Calculated properties

tetragonal Mg₂Sc₂N₂SO (space group I4/mmm) by HISS -> transverse sound velocity vt of the polycrystalline aggregate 5.703 km s⁻¹, elastic-constant Debye temperature TD 815.0 K